GGA-PBE run on HfZr₃C₂Si₂ (Pm, #6) (remark: doubtful: it includes the strain energy of another functional's geometry) finished: energy of mixing from Zr2CSi and Hf2CSi in the Pmc21 structure = -5.322 meV/atom
DFT-LDA run on (101̄0)-oriented SnGe surface (P6₃mc, #186), 3.7 Å thick hydrogen-passivated film finished: ionization potential = 4.94 eV
GGA-PBE run on Ti2CN (P4/mmm), (110) surface, 12.9 Å film finished: density of states within about 0.2 eV of the Fermi level = 0.319 states/eV per atom
GGA-PBEsol run on SiC₄ (R3m, #160), N dopant on a C site (NC) (site 8 of 8), site fraction 1/32 (remark: doubtful) finished: net spin moment of the cell = 0.050 μB, largest spin moment on one atom = 0.003 μB
GGA-PBE run on Al₅InGa₂Se₈, nanosheet (remark: doubtful) finished: hole mass (harmonic mean over directions) = 3.682 m_e
GGA-PBE run on SnGe₃Si₈ (P3m1, #156), neutral Ge vacancy defect (VGe) (site 3 of 3), pure-element reservoirs, 36-atom supercell finished: formation energy = 3.07 eV
PBE+D3(BJ) run on W₃S₅Te (Cm, #8), nanosheet, 1-layer-thick film finished: calculated band gap = 1.64 eV
PET-OMat-S (machine-learned potential) run on (111)-oriented Mo surface, film 4.6 angstroms in thickness finished: surface energy = 2.96 J/m2 [expt.: Mo (bcc, Im-3m): mean surface energy = 2.2 J/m²]
r²SCAN run on In5GaSb5As (Cm) finished: mean distance from As to its 4 nearest neighbours = 2.653 Å, mean distance from Sb to its 4 nearest neighbours = 2.807 Å
r2SCAN+D3(BJ)-ATM run on (101̄0)-oriented 2H-GaCuO₂ surface, film 5.2 angstroms in thickness finished: surface energy = 0.99 J/m2
WC run on InAlN₂ (P3m1, #156), neutral N vacancy defect (VN) (next to 3 Al and 1 In), 36 atoms per supercell (remark: doubtful) finished: net spin moment of the cell = 0.458 μB, largest spin moment on one atom = 0.042 μB
MACE-MPA-0+D3(BJ) (machine-learned potential) run on LaAgO2 (P63/mmc), (11-20) surface, 9.6 Å film finished: surface energy = 0.98 J/m2
GGA-PBE run on L12 Pd₃Pt (remark: doubtful) finished: density of states within about 0.4 eV of the Fermi level = 1.606 states/eV per atom
r²SCAN run on C3Si5 (R3m) finished: density of states within about 0.2 eV of the Fermi level = 0.174 states/eV per atom
GGA-PBE run on Cd2Hg2SeTe3 (R3m), neutral Te-on-Hg antisite (next to 3 Se and 1 Te), 32-atom cell finished: calculated gap between filled and empty levels = 0.000 eV
PBE0@PBE run on (010)-oriented GaAlN₂ surface (Pmc2₁, #26), film 5.4 angstroms in thickness finished: calculated smallest direct gap = 4.494 eV